Simulation summary

compound  symmetry  method  result
PdPtB  P2_12_12_1  r²SCAN  shear elastic modulus 52 GPa; Young's modulus (Y) 143 GPa
Zn2As2O7  C2/c  HSE06  theoretical VBM–CBM gap 4.17 eV
Ca26RuC27Se9  P3m1  HSE06  magnetization M 0.00 μ_B/atom
InSbO4  P2_1/c  r²SCAN+rVV10  shear elastic modulus 91 GPa; Young's modulus (Y) 235 GPa